Computed values

* C2/m Ni3Sn4 (001)/F-43m InAs (100): r2SCAN+rVV10 with HSE06 band edges (remark: this method failed a lab check: a barrier's change between two metals on one substrate) electron barrier -0.177 eV, hole barrier 0.468 eV
* Fm-3m Pd(100) on P4/nmm BaHfN2(001): r2SCAN+rVV10 with HSE06 band edges (remark: this method failed a lab check: a barrier's change between two metals on one substrate) electron barrier 1.12 eV, hole barrier 1.02 eV
* Im-3m K (100)/Amm2 BaTiO3 (100): r2SCAN+rVV10 with HSE06 band edges (remark: this method failed a lab check: a barrier's change between two metals on one substrate) electron barrier 0.157 eV, hole barrier 3.36 eV
* Fm-3m Pd (100)/Fm-3m CaSe (100): r2SCAN+rVV10 with HSE06 band edges (remark: this method failed a lab check: a barrier's change between two metals on one substrate) electron barrier 1.15 eV, hole barrier 1.70 eV